Computed values

C24H20BCs [I-42m] / r2SCAN+rVV10 / bulk/shear modulus ratio: 2.19 / speed of longitudinal sound waves: 3.11 km s⁻¹ / transverse sound velocity: 1.66 km s⁻¹ / average sound velocity: 1.85 km s⁻¹ / Θ_D: 248 K / minimum lattice thermal conductivity: 0.72 W/mK